Computed values

MgZn3Se4 [P-43m], Sr on Mg's site, an ordered alloy by r2SCAN => shortest Sr–Se bond length, q = +1 2.88 angstrom, Δr(Sr) from the lattice site, q = +1 0.32 angstrom, shortest Sr–Se bond length, q = 0 2.88 angstrom, Δr(Sr) from the lattice site, q = 0 0.04 angstrom